First-principles data

| compound | system | method | remark | log10 k_HPL at 100 °C (k in cm³/molecule/s) | log10 k_HPL at 200 °C (k in cm³/molecule/s) | log10 k_HPL at 300 °C (k in cm³/molecule/s) | log10 k_HPL at 400 °C (k in cm³/molecule/s) |
|---|---|---|---|---|---|---|---|
| the gas-phase reaction Si(CH3)3(OCH3) + Si(NH2)(OSiH3)3 → Si(CH3)3(NHSi(OSiH3)3) + CH3OH | second reactant: a molecular model of an amino group on oxide; surface modeled: silicon oxynitride | transition-state theory with Eckart tunneling on r2SCAN-D4//ωB97X-D3(BJ) | not checked against measurements | -38.2 | -34.1 | -31.3 | -29.4 |
| Al(CH₃)₃ + HCOOH → Al(HCOO)(CH₃)₂ + CH₄ (gas-phase protonolysis) | - | transition-state theory with Eckart tunneling on CCSD(T)//ωB97X-D3(BJ) | the same calculation in ωB97M-V missed its lab check on rates; in ωB97M-V at 300 °C it's limited by collisions, so only an upper bound; overstated, as the saddle lies below the reactants | -9.4 | -9.3 | -9.4 | -9.6 |
| gas-phase protolysis Ti(N(CH3)2)4 + CH3OH → Ti(N(CH3)2)3(CH3O) + HN(CH3)2 | - | transition-state theory with Eckart tunneling on ωB97M-V//ωB97X-D3(BJ) | this method missed its lab check on rates; overstated, as the saddle lies below the reactants | -15.1 | -15.0 | -15.0 | -14.9 |
| vapor-phase conversion of Al(CH₃)₃ to Al(CH₃CH(CH₃)O)(CH₃)₂ by protonolysis with CH₃CH(CH₃)OH (byproduct CH₄) | - | transition-state theory with Eckart tunneling on PW6B95-D3(BJ)//ωB97X-D3(BJ) | the same calculation in ωB97M-V missed its lab check on rates; overstated, as the saddle lies below the reactants | -12.5 | -13.0 | -13.4 | -13.6 |
| the gas-phase oxidative addition PtCl2(CO) + NH3 → PtH(NH2)Cl2(CO) | - | transition-state theory with Eckart tunneling on PW6B95-D3(BJ)//ωB97X-D3(BJ) | the same calculation in ωB97M-V missed its lab check on rates; may be far slower at low pressure; the pair may be trapped as a complex | -21.4 | -19.8 | -18.6 | -17.8 |
| the gas-phase reaction Ru(chd)(CO)2 + C6H5OH → RuH(OC6H5)(chd)(CO)2 | second reactant: a molecular model of a phenolic hydroxyl; surface modeled: an oxidised carbon mask, or a resist; chd: 1,3-cyclohexadiene | transition-state theory with Eckart tunneling on PBE0-D3(BJ)//ωB97X-D3(BJ) | not checked against measurements | -27.2 | -24.9 | -23.4 | -22.4 |
| gas-phase reaction Si(CH3)2(N(CH3)2)2 + Si(OH)(OSiH3)3 → Si(OH)(CH3)2(N(CH3)2) + Si(OSiH3)3(N(CH3)2) | second reactant: a molecular model of a lone silanol; surface modeled: silica | transition-state theory with Eckart tunneling on ωB97M-V//ωB97X-D3(BJ) | not checked against measurements | -30.0 | -27.8 | -26.2 | -25.1 |
| SiHCl₃ + CH₃ → SiHCl₂ + CH₃Cl (abstraction, gas phase) | - | transition-state theory with Eckart tunneling on ωB97M-V//ωB97X-D3(BJ) | - | -31.8 | -27.7 | -25.0 | -23.1 |
| gas-phase reaction HfI4 + SiH3NHSiH3 → Hf(N(SiH3)2)I3 + HI | second reactant: a molecular model of an imide bridge; surface modeled: silicon nitride | transition-state theory with Eckart tunneling on r2SCAN-D4//ωB97X-D3(BJ) | not checked against measurements; another of the model's groups binds in the highest saddle, which may lie too low | -24.5 | -22.5 | -21.2 | -20.2 |
| the gas-phase ligand exchange Co(acac)2 + AlH3 → CoH(acac) + AlH2(acac) | acac: acetylacetonate | transition-state theory with Eckart tunneling on PW6B95-D3(BJ)//ωB97X-D3(BJ) | not checked against measurements; in ωB97M-V at 300 °C it's limited by collisions, so only an upper bound; one step's saddle wasn't found in DFT; overstated, as the saddle lies below the reactants | -9.4 | -9.3 | -9.3 | -9.2 |
| gas-phase ligand exchange IrCp(CO)2 + AlCl3 → IrCl(CO)2 + AlCpCl2 | - | transition-state theory with Eckart tunneling on PBE0-D3(BJ)//ωB97X-D3(BJ) | not checked against measurements; in ωB97M-V at 300 °C it's limited by the products' separation, so only an upper bound; one step's saddle wasn't found in DFT; the pair may be trapped as a complex | -27.6 | -23.4 | -20.7 | -18.8 |
| SiH₃N(CH₃)₂ + HCl → SiH₂ClN(CH₃)₂ + H₂ (gas-phase protonolysis) | - | transition-state theory with Eckart tunneling on CCSD(T)//ωB97X-D3(BJ) | the same calculation in ωB97M-V missed its lab check on rates | -30.8 | -27.2 | -24.7 | -23.0 |
| the gas-phase reaction Si(CH3)3(N(CH3)2) + Si(OH)3(Si(OH)3) → Si(CH3)3(Si(OH)3) + Si(OH)3(N(CH3)2) | second reactant: a molecular model of an oxygen vacancy, which is an Si-Si bond; surface modeled: silica | transition-state theory with Eckart tunneling on PW6B95-D3(BJ)//ωB97X-D3(BJ) | not checked against measurements; part of the path wasn't followed, so the barrier may be higher | -33.1 | -30.0 | -28.0 | -26.5 |
| the gas-phase ligand exchange SiHCl3 + Al(CH3)3 → SiCl3CH3 + AlH(CH3)2 | - | transition-state theory with Eckart tunneling on PBE0-D3(BJ)//ωB97X-D3(BJ) | not checked against measurements | -25.1 | -23.0 | -21.6 | -20.6 |
| gas-phase protolysis Rh(acac)3 + HI → Rh(acac)2I + Hacac | Hacac: acetylacetone (enol), acac: acetylacetonate | transition-state theory with Eckart tunneling on ωB97M-V//ωB97X-D3(BJ) | this method missed its lab check on rates | -24.2 | -21.9 | -20.4 | -19.3 |
| gas-phase ligand-exchange reaction WOF₄ + Si₂H₆ → WH(O)F₃ + SiH₃SiH₂F | - | transition-state theory with Eckart tunneling on CCSD(T)//ωB97X-D3(BJ) (ωB97X-V for some structures) | not checked against measurements; its basis overbinds saddles with such heavy atoms, so the barrier is probably too low | -25.3 | -23.0 | -21.4 | -20.2 |